Simulation summary

crystal  space group  system  functional  heat of solution of Mo [eV]  heat of solution of Mo at saturation [eV]  change of volume by one atom of Mo [Å³]
TiTa3C4  Pm-3m  dilute Mo solute  r2SCAN  0.22  0.54  0.2
hafnium rhodium silicide HfRhSi  No. 62  dilute Mo solute  r2SCAN  -0.39  -0.18  -5.7
epsilon-Fe2N-type ditungsten carbide  -  dilute Mo solute  r2SCAN  -0.23  -0.21  0.1
titanium silicide Ti3Si  No. 194  dilute Mo solute  r2SCAN  0.27  0.53  -1.0
AlB2-type zirconium diboride  -  dilute Mo solute  PBEsol  -0.88  0.59  -5.2